Computed values

formula; system; functional; ground-state spin multiplicity
gaseous ZrCp2Me⁺; cation of: bis(cyclopentadienyl)(methyl)zirconium; ωB97M-V//ωB97X-D3(BJ); 1
gaseous [Ag(NH2)]2; -; ωB97M-V//PBE0-D3(BJ); 1
gaseous HfCl2(NMe2)⁺; cation of: dichloro(dimethylamido)hafnium; ωB97M-V//ωB97X-D3(BJ); 1
gaseous MoO2(OiPr)⁻; anion of: isopropoxodioxomolybdenum; ωB97M-V//ωB97X-D3(BJ); 1